crystal & symmetry & method & result \\
\hline
RbK(NH2)2 & Pm & r2SCAN+rVV10 shifted to the HSE06 gap & refractive index in the long-wavelength limit 1.61; high-frequency dielectric constant 2.59; refractive index at 589 nm 1.64; Δn(λ → ∞) 0.080; Δn(589 nm) 0.109; Abbe number 28 \\
RbH$_{3}$Te & #58 & r2SCAN shifted to the HSE06 gap & refractive index in the long-wavelength limit 2.02; high-frequency dielectric constant 4.09; refractive index at 589 nm 2.24; Δn(λ → ∞) 0.454; Δn(589 nm) 0.874; threshold energy for direct absorption of 1 per micrometer 1.59 eV \\